Nb2TiAlC2 (space group P63mc) by HSE → density of states within about 0.4 eV of the Fermi level 0.251 states/eV per atom
MgSc2CSn (space group P4/mmm) by HSE → density of states within about 0.4 eV of the Fermi level 0.096 states/eV per atom
Mg2CuAgSb2 (space group P-4m2) by HSE → density of states within about 0.4 eV of the Fermi level 0.092 states/eV per atom
Ti4AsPS4 (space group P2/m) by HSE06+D3(BJ) → density of states within about 0.4 eV of the Fermi level 0.342 states/eV per atom, shear modulus (Hill average) 44.45 GPa, Young's modulus (Hill average) 109.9 GPa, highest zone-centre vibration of the computed cell 443.4 cm⁻¹, energy of mixing from Ti2PS2 and Ti2AsS2 in the R-3m structure 1.624 meV/atom, Poisson's ratio (Hill average) 0.236
Ca6MgCd3Al2 (space group I4mm) by HSE → density of states within about 0.4 eV of the Fermi level 0.496 states/eV per atom
Pd3Pt3Ag2 (space group P2/m) by LDA → density of states within about 0.4 eV of the Fermi level 1.219 states/eV per atom
HfZrMo3Cr (space group R3m) by GGA-PBEsol → density of states within about 0.4 eV of the Fermi level 0.666 states/eV per atom, highest zone-centre vibration of the computed cell 344.5 cm⁻¹, energy of mixing from Hf2Mo3Cr and Zr2Mo3Cr in the R-3m structure -0.483 meV/atom
Ti2Ta3VC4 (space group C2) by HSE → density of states within about 0.4 eV of the Fermi level 0.328 states/eV per atom, highest zone-centre vibration of the computed cell 785.3 cm⁻¹, energy of mixing from TiTa2C2 and TiV2C2 in the Immm structure 21.04 meV/atom
Sr3FeNb2O9 (space group P-3m1) by GGA-PBEsol → density of states within about 0.4 eV of the Fermi level 0.163 states/eV per atom, spin polarisation near the Fermi level -96.15 %, shear modulus (Hill average) 77.69 GPa, Young's modulus (Hill average) 201.3 GPa, elastic constant C11 267.9 GPa, elastic constant C12 111.5 GPa
SrRh2Sn2 (space group Fmmm) by LDA → density of states within about 0.4 eV of the Fermi level 0.497 states/eV per atom
In6N3PAs2 (space group P31m), at a pressure of 6 GPa by r²SCAN+D3(BJ)-ATM → density of states within about 0.4 eV of the Fermi level 0.120 states/eV per atom
MgYTeSe (space group Cm) by r²SCAN+SOC → density of states within about 0.4 eV of the Fermi level 0.469 states/eV per atom
SbTe5 (space group P2/m) by r²SCAN-L → density of states within about 0.4 eV of the Fermi level 0.450 states/eV per atom
YGe (space group P21/m) by r²SCAN → density of states within about 0.4 eV of the Fermi level 0.468 states/eV per atom, highest zone-centre vibration of the computed cell 207.6 cm⁻¹
HfNi2Si2 (space group Fmmm) by GGA-PBEsol → density of states within about 0.4 eV of the Fermi level 0.557 states/eV per atom
SrAg2GaSi (space group C2) by GGA-PBEsol (remark: doubtful: it relaxed to a cell whose proportions differ from the given one's by over 8%) → density of states within about 0.4 eV of the Fermi level 0.400 states/eV per atom, highest zone-centre vibration of the computed cell 249.4 cm⁻¹